Computed values

r2SCAN run on cubic MnIr2S4 in Fd-3m finished: mean atomic volume = 18.2 A^3/atom
r²SCAN+U run on monoclinic V2B2O5 in P2_1 finished: mean atomic volume = 10.1 A^3/atom
r2SCAN run on Li14Ba2Pt3 in R-3m finished: mean atomic volume = 19.9 A^3/atom
r2SCAN run on tetragonal Zr4PtSi in P4/nbm finished: mean atomic volume = 20.0 A^3/atom
r²SCAN+rVV10 run on triclinic TiPO3F3 in P-1 finished: mean atomic volume = 12.9 A^3/atom
HSEsol run on Fr2NaSbCl6 in Fm-3m finished: mean atomic volume = 31.2 A^3/atom
PBE run on rhombohedral Hf3Ge2B4 in R-3m, non-spin-polarized finished: mean atomic volume = 13.1 A^3/atom
r2SCAN run on cubic CsNaGeF6 in F-43m finished: mean atomic volume = 17.0 A^3/atom